Calculated properties

bare Cu(111) slab, one impact of a neutral 50 eV Ar atom, incident at 75° from the normal, on a line that passes 1.68 Å from Cu at the top and 0.98 Å from Cu at the top, slab at 0 K / r2SCAN molecular dynamics (remark: one trajectory, not a mean) / exit angle of the reflected Ar (from the normal): 74 degrees / scattering angle of the reflected Ar (from its incident direction): 31 degrees